Calculated properties

Compound & Symmetry & Theory & Remark & Result \\
\hline
C4H3KN2O2S & P2/c & r2SCAN+rVV10 & - & pressure derivative of the band gap -65.1 meV/GPa; theoretical V(dE_g/dV) 1.52 eV; theoretical volume deformation potential of the minimum direct band gap 1.52 eV; B 23.3 GPa \\
Sn2S3 & P2_1/m, #11 & r2SCAN+rVV10 & - & pressure derivative of the band gap -190 meV/GPa; theoretical V(dE_g/dV) 4.37 eV; theoretical volume deformation potential of the minimum direct band gap 3.59 eV; B 23.0 GPa \\
RhFe3Zn2O8 & R-3m, #166 & r2SCAN+U & - & pressure derivative of the band gap -1.0 meV/GPa; theoretical V(dE_g/dV) 0.20 eV; theoretical volume deformation potential of the minimum direct band gap 0.22 eV; slope of ln(magnetic moment) vs. ln(volume) 0.03; B 189 GPa \\
Dy2O6S & C2/c, #15 & DFT-r2SCAN & 4f levels left out & pressure derivative of the band gap 19.6 meV/GPa; theoretical V(dE_g/dV) -2.69 eV; theoretical volume deformation potential of the minimum direct band gap -2.22 eV; B 137 GPa \\
CaMn(HAsO4)2·2H2O & P-1 & r2SCAN+U+rVV10 & - & pressure derivative of the band gap -18.3 meV/GPa; theoretical V(dE_g/dV) 0.87 eV; theoretical volume deformation potential of the minimum direct band gap 0.87 eV; slope of ln(magnetic moment) vs. ln(volume) 0.02; B 47.5 GPa \\
Pb4O9P2 & P2_1/c, #14 & DFT-r2SCAN & - & pressure derivative of the band gap 7.7 meV/GPa; theoretical V(dE_g/dV) -0.25 eV; B 32.2 GPa \\
ZnAg2P2O7 & P4_2/mnm, #136 & DFT-r2SCAN & - & pressure derivative of the band gap 3.8 meV/GPa; theoretical V(dE_g/dV) -0.27 eV; theoretical volume deformation potential of the minimum direct band gap -0.39 eV; B 70.8 GPa \\
C14H14OSe & P-1, #2 & r2SCAN+rVV10 & - & pressure derivative of the band gap -107 meV/GPa; theoretical V(dE_g/dV) 1.23 eV; theoretical volume deformation potential of the minimum direct band gap 1.03 eV; B 11.6 GPa \\